Crystal	Space group	Theory	Result
K$_{7}$Ti$_{8}$Te$_{16}$ (potassium titanium telluride)	R$\bar{3}$m	r2SCAN+rVV10	D$_{calc}$ 4.79 g/cm3; energy relative to the most stable decomposition products 17 meV/atom; energy of cohesion 3.78 eV atom⁻¹; DOS at the Fermi level 0.24 per eV per atom
Sn2GeO4	P21	r2SCAN+rVV10	D$_{calc}$ 6.63 g/cm3; energy relative to the most stable decomposition products 87 meV/atom; energy of cohesion 4.79 eV atom⁻¹; DOS at the Fermi level 0.04 per eV per atom
KBa$_{2}$Be$_{2}$(BC$_{4}$O$_{12}$)(CO$_{3}$)$_{2}$	C2	HSE06 hybrid DFT	D$_{calc}$ 3.05 g/cm3; energy relative to the most stable decomposition products 24 meV/atom
MgHfO$_{2}$(OH)$_{2}$	P2$_{1}$/c	r2SCAN+rVV10	D$_{calc}$ 6.19 g/cm3; energy relative to the most stable decomposition products 32 meV/atom; energy of cohesion 5.68 eV atom⁻¹
NiAl$_{2}$GeO$_{6}$	R3	r2SCAN meta-GGA	D$_{calc}$ 5.21 g/cm3; energy relative to the most stable decomposition products 52 meV/atom; energy of cohesion 5.68 eV atom⁻¹
TiV$_{8}$ intermetallic	P$\bar{3}$m1	DFT (PBEsol)	D$_{calc}$ 6.31 g/cm3; energy relative to the most stable decomposition products 34 meV/atom; DOS at the Fermi level 1.77 per eV per atom
CoIrO$_{3}$ (cobalt iridium oxide)	C2/m	r2SCAN+U	D$_{calc}$ 8.66 g/cm3; energy relative to the most stable decomposition products 139 meV/atom
SnTeS$_{4}$	P2/c	r2SCAN meta-GGA	D$_{calc}$ 4.08 g/cm3; energy relative to the most stable decomposition products 65 meV/atom; energy of cohesion 3.07 eV atom⁻¹